Computed values

compound & case & theory & remark & thermodynamic transition level ε(+1/0) relative to the valence band maximum of amorphous HfSiO$_4$ [eV] & depth of the (+1/0) defect level below the conduction band edge of amorphous HfSiO$_4$ [eV] \\
\hline
O_i in the interfacial region of HfSiO$_4$ on Si(001) & 0.5 Å from interface 2 into the Si, lower (001) Si face in contact with HfSiO$_4$, 3×Si bonds for Q = +2, 2×Si bonds for Q = -2 & hybrid DFT (HSE06) & one site in one model; one charge is only metastable; not converged with the cell's size; its depth differs with its charge; this method missed its lab check & 0.87 & 5.03 \\